DFT results

Compound  Case  Functional  Remark  IR intensity per cell with the field normal to the surface [km/mol]
low-cristobalite SiO2(101) (single-silanol coverage: 4.9 nm⁻²)  band of the bend of OH bonded to Si and Zr (mixed with the bend of OH bonded to Si; Si-O stretch of OH bonded to Si; one mode per cell) at the reacting site before the step Zr-O-H* + HfCl4 → Zr-O-HfCl3* + HCl (earlier: ZrCl4 binds at O-H and loses Cl as HCl, then H2O replaces the grafted group's Cl with OH, releasing HCl (three times)), 1.6 nm² cell  rev-vdW-DF2  not checked against measurements  4.2